ordered KO3Br0.5Cl0.5 (Cm); SevenNet-l3i5 (machine-learned potential); wavenumber of the lowest-lying optical phonon at the Brillouin zone centre (negative if imaginary): 59.37 cm^-1
Ba2ZrPbO6 (Fm-3m), on the lattice of Ba2ZrTiO6; GW (G0W0@PBE); calculated energy gap: 4.20 eV
GaAl2PAs2 (P3m1), -0.75% uniaxial strain along [0001]; DFT-PBE (remark: doubtful); one-third of the trace of the high-frequency dielectric tensor: 10.22; direction-averaged n(0): 3.196
CdZnAsI (R3m); PET-MAD-S 1.6+D3(BJ) (machine-learned potential); atomic volume: 30.1 Å^3/atom
AuCoAs (P-62m), at 7.5 GPa; DFT-PBEsol; unit-cell parameter a: 7.186 angstrom; c lattice constant: 2.867 angstrom; density ρ: 12.85 g/cm3; ⟨dNN⟩: 2.515 angstrom; maximum distance from Co to its first-shell neighbors: 2.867 angstrom; volumetric strain: -4.731 %
Cd4Hg2S5Te (P3m1); DFT-PBE; formation enthalpy: -0.46 eV/atom
ordered YTa0.5Nb0.5O4 (P2), at 4 GPa; DFT-PBEsol (remark: doubtful: the k-points may have missed a band edge, or a crossing of bands); me*: 2.50 m0
ordered Hf0.5Ti0.5WO4 (Cmm2), -1.5% biaxial strain in the (001) plane; DFT (LDA); calculated energy gap: 0.00 eV
ordered Mo0.5W0.5Te2 (C2/m), +2.4% uniaxial strain along [010]; DFT (LDA) (remark: doubtful); me*: 0.53 m0
ordered Si0.5Sn0.5 (Pmma); rVV10 (remark: doubtful); electronic DOS in a window of about ±0.2 eV centered on the Fermi energy: 0.070 states/eV per atom
ReSSe (P-1), -2% biaxial strain in the (001) plane; PBE+D3(BJ); maximum distance from Se to its first-shell neighbors: 2.595 angstrom; out-of-plane strain ε⊥ for the (001) orientation: 2.073 %
Zr4Ti2NbN7 (R-3m), +1% biaxial strain in the (0001) plane; DFT-PBEsol; electronic DOS in a window of about ±0.4 eV centered on the Fermi energy: 0.396 states/eV per atom
GeSb2Se4 (I-4m2), at 0.5 GPa; DFT-PBE; atomic volume: 26.3 Å^3/atom
Hf3S4Se2 (P-3m1), P-3m1 order with 33% unlike pairs; vdW-DF-cx (remark: doubtful: it includes the strain energy of another functional's geometry); formation enthalpy: -1.61 eV/atom
ordered Ta0.5Nb0.5C (C2/m), R-3m order; PET-MAD-S 1.6 (machine-learned potential); atomic volume: 11.2 Å^3/atom
Zr3Ge3N8 (Imm2), +2% uniaxial strain along [001], other dimensions held; DFT-PBE; strain energy: 3.120 meV/atom; stress along the uniaxial loading direction (positive for tension): 4.239 GPa